Simulation summary

PBEsol on HSE06 geometries gives the V(Al)–B(Al) pair in AlN (charge -2, spin 1/2, about C1 symmetry, nucleus: Al with 4 N at 1.88 to 1.94 Å, 1.94 Å from the atom with the most spin) (remark: the isotropic part lacks core polarization) a ²⁷Al isotropic hyperfine coupling constant of -22.5 MHz and a ²⁷Al anisotropic hyperfine constant b (A∥ = a + 2b) of 0.68 MHz. DD-PBE0 on HSE06 geometries gives Zn(Al) in alpha-Al2O3 (space group R-3c) (charge +1, spin 1, about C3 symmetry, nucleus: Al with 6 O at 1.84 to 1.96 Å, 1.9 Å from the atom with the most spin, mean of 3 alike) (remark: the isotropic part lacks core polarization) a ²⁷Al isotropic hyperfine coupling constant of -7.43 MHz and a ²⁷Al anisotropic hyperfine constant b (A∥ = a + 2b) of 0.34 MHz.